HfFeIr2 (P4/mmm) by DFT-LDA → atomic volume 14.2 Å3/atom
SrScAg2Ga2 (P-3m1) by r2SCAN+rVV10 → atomic volume 21.8 Å3/atom
Pb2SeS (P4/mmm), -1.5% biaxial strain in the (001) plane by DFT-LDA → atomic volume 25.5 Å3/atom
SnMoS4 (P2/m) by DFT-LDA → atomic volume 19.3 Å3/atom
Nb3Si2 (P4/mbm) by r2SCAN meta-GGA → atomic volume 15.9 Å3/atom
GdCuF6 (R-3m) by SevenNet-0 (machine-learned potential) → atomic volume 11.4 Å3/atom
La2InTe (Pmmm) by DFT (PBEsol) → atomic volume 33.1 Å3/atom
Nb3TiSi2Sn2 (P3m1) by MACE-MPA-0 (machine-learned potential) → atomic volume 18.9 Å3/atom
ZrSn2S6 (P-31c) by PET-OMat-S+D3(BJ) (machine-learned potential) → atomic volume 22.5 Å3/atom
Ti4MnSe8 (R-3m) by r2SCAN meta-GGA (remark: doubtful) → atomic volume 22.1 Å3/atom
CdZrF6 (R-3) by HSE06 hybrid DFT → atomic volume 19.1 Å3/atom
HgZn3Se3Te (R3m) by PET-OMAD-S (machine-learned potential) → atomic volume 25.3 Å3/atom